{"compound": "wurtzite GaN with Li on 2.08% of the cation sites and Si on 4.17% of the cation sites", "system": "stress-free, one quasi-random Ga45Si2LiN48 cell", "method": "r²SCAN+rVV10", "density [g/cm³]": 5.981, "effective polar phonon frequency (perpendicular to c) [cm-1]": 557, "effective polar phonon frequency (along c) [cm-1]": 533}
{"compound": "ZrO2 with the monoclinic P21/c structure, Ca acceptors on 3.12% of the cation sublattice, O-site vacancies (1.56%) providing charge compensation", "system": "clamped to the polar phase's (001) plane at +1% biaxial strain, in its own lowest orientation, one quasi-random Zr31CaO63 cell", "method": "r²SCAN+rVV10", "density [g/cm³]": 5.691, "effective polar phonon frequency [cm-1]": 336}
{"compound": "TiSi2", "space_group": "Fddd", "system": "randomly located carbon interstitial defects (C_i), 2.9 per 100 lattice sites", "method": "DFT-PBEsol", "density [g/cm³]": 4.19, "volume change from the perfect crystal with as many sites (uncertain by 0.5 points or more) [%]": 0.7}
{"compound": "S-doped wurtzite Zn0.67Mg0.33O (4.17% anion substitution)", "system": "stress-free, one quasi-random Zn32Mg16O46S2 cell", "method": "r²SCAN+rVV10", "density [g/cm³]": 4.744, "effective polar phonon frequency (perpendicular to c) [cm-1]": 434, "effective polar phonon frequency (along c) [cm-1]": 399}
{"compound": "polar orthorhombic (space group No. 29) HfO2 co-substituted with Al (12.5% of cation sites) and Ce (6.25% of cation sites) plus compensating O-site vacancies (3.12% of O sites)", "system": "stress-free, one quasi-random Hf26Al4Ce2O62 cell", "method": "r²SCAN+rVV10", "density [g/cm³]": 9.501, "effective polar phonon frequency [cm-1]": 279}
{"compound": "CoSi2", "space_group": "Fm-3m", "system": "random distribution of silicon vacancies, 2.9 per 100 lattice sites, or 4% of the Si sites", "method": "DFT-PBEsol", "density [g/cm³]": 5.07, "volume change from the perfect crystal with as many sites (uncertain by 0.5 points or more) [%]": -1.6}
{"compound": "solid Al2I6", "system": "molecular crystal, space group P21/c, 2 formula units per primitive cell", "method": "rev-vdW-DF2", "density [g/cm³]": 4.154, "lattice constant along the unique axis [Å]": 6.018, "lowest optical phonon wavenumber at Γ [cm-1]": 21}
{"compound": "AlTi", "space_group": "P4/mmm", "system": "anti-site disordering, long-range order parameter 0.90, where 1 is ordered and 0 random", "method": "DFT-PBEsol", "density [g/cm³]": 3.92, "volume change from the perfect crystal with as many sites (uncertain by 0.5 points or more) [%]": 0.3}
{"compound": "Ti-substituted Pca2₁ ZrO2, 6.25% of cation sites", "system": "(001) film at +2% biaxial strain, one quasi-random Zr30Ti2O64 cell", "method": "r²SCAN+rVV10", "density [g/cm³]": 5.777, "effective polar phonon frequency [cm-1]": 279}
{"compound": "P21/c monoclinic Hf0.5Zr0.5O2 with 6.25% Gd and 3.12% Ce cation-site substitution and 1.56% compensating O-site vacancies", "system": "stress-free, one quasi-random Zr15Hf14Gd2CeO63 cell", "method": "r²SCAN+rVV10", "density [g/cm³]": 7.798, "effective polar phonon frequency [cm-1]": 337}
{"compound": "CoSi", "space_group": "P2_13", "system": "B randomly substituted for Si, 3.1 per 100 lattice sites, or 6% of the Si sites", "method": "DFT-PBEsol", "density [g/cm³]": 6.86, "volume change from the perfect crystal with as many sites (uncertain by 0.5 points or more) [%]": -1.4}
{"compound": "HfO2 with the monoclinic P21/c structure, Ca acceptors on 3.12% of the cation sublattice, O-site vacancies (1.56%) providing charge compensation", "system": "clamped to the polar phase's (001) plane at -3% biaxial strain, in its own lowest orientation, one quasi-random Hf31CaO63 cell", "method": "r²SCAN+rVV10", "density [g/cm³]": 10.340, "effective polar phonon frequency [cm-1]": 367}
{"compound": "wz-Al0.67Sc0.33N with a cation-site B concentration of 16.7%", "system": "(0001) film at +3% biaxial strain, one quasi-random Al24Sc16B8N48 cell", "method": "r²SCAN+rVV10", "density [g/cm³]": 3.300, "effective polar phonon frequency (perpendicular to c) [cm-1]": 562, "effective polar phonon frequency (along c) [cm-1]": 411}
{"compound": "Ti", "space_group": "P6_3/mmc", "system": "randomly located carbon interstitial defects (C_i), 6.2 per 100 lattice sites", "method": "DFT-PBEsol", "density [g/cm³]": 4.71, "volume change from the perfect crystal with as many sites (uncertain by 0.5 points or more) [%]": 2.5}
{"compound": "wz-GaN with a cation-site Sc concentration of 25%", "system": "(0001) film at +1% biaxial strain, one quasi-random Ga36Sc12N48 cell", "method": "r²SCAN+rVV10", "density [g/cm³]": 5.308, "effective polar phonon frequency (perpendicular to c) [cm-1]": 532, "effective polar phonon frequency (along c) [cm-1]": 464}
{"compound": "tetragonal (P42/nmc) ZrO2 with Mg on 3.12% of the cation sites and compensating vacancies on 1.56% of the O sites", "system": "clamped to the polar phase's (111) plane at -2% biaxial strain, in its own lowest orientation, one quasi-random Zr31MgO63 cell", "method": "r²SCAN+rVV10", "density [g/cm³]": 6.020, "effective polar phonon frequency [cm-1]": 210}
{"compound": "wurtzite AlN with In on 25% of the cation sites, with the dopants filling whole columns along c", "system": "stress-free, Al36In12N48 cell", "method": "r²SCAN+rVV10", "density [g/cm³]": 4.549, "effective polar phonon frequency (perpendicular to c) [cm-1]": 609, "effective polar phonon frequency (along c) [cm-1]": 559}
{"compound": "solid Cu2(C8H17N2O)2 (C8H17N2O has SMILES COC(=NC(C)C)[N-]C(C)C)", "system": "molecular crystal, space group P-1, 4 formula units per primitive cell", "method": "rev-vdW-DF2", "density [g/cm³]": 1.438}
{"compound": "tetragonal (P42/nmc) ZrO2 with uncompensated vacancies on 1.56% of the O sites", "system": "clamped to the polar phase's (111) plane at -2% biaxial strain, in its own lowest orientation, Zr32O63 cell", "method": "r²SCAN+rVV10", "density [g/cm³]": 6.122, "effective polar phonon frequency [cm-1]": 213}
{"compound": "solid W(iPr-guan)(C3H7N)Cl3 (C3H7N has SMILES CC(C)[N-2])", "system": "molecular crystal, space group P-1, 2 formula units per primitive cell, an ordered model of a disordered crystal", "method": "rev-vdW-DF2", "density [g/cm³]": 1.822}
{"compound": "amorphous Mo80O20", "system": "melt-quenched", "method": "DFT-PBEsol", "remark": "a learned potential made the glass", "density [g/cm³]": 9.46}
{"compound": "Pca2₁ HfO2 with 12.5% La on cation sites, compensated by vacancies on 3.12% of O sites", "system": "stress-free, one quasi-random Hf28La4O62 cell", "method": "r²SCAN+rVV10", "density [g/cm³]": 9.838, "effective polar phonon frequency [cm-1]": 278}
{"compound": "Sc-substituted wurtzite GaN (33.3% of all cation sites) with neighboring c-plane cation layers filled one by one", "system": "stress-free, Ga32Sc16N48 cell", "method": "r²SCAN+rVV10", "density [g/cm³]": 5.098, "effective polar phonon frequency (perpendicular to c) [cm-1]": 536, "effective polar phonon frequency (along c) [cm-1]": 504}
{"compound": "monoclinic (P21/c) Hf0.5Zr0.5O2 with Ca on 3.12% of the cation sites and compensating vacancies on 1.56% of the O sites", "system": "clamped to the polar phase's (111) plane at 0% biaxial strain, in its own lowest orientation, one quasi-random Zr16Hf15CaO63 cell", "method": "r²SCAN+rVV10", "remark": "the monoclinic phase is strongly distorted", "density [g/cm³]": 7.625, "effective polar phonon frequency [cm-1]": 260}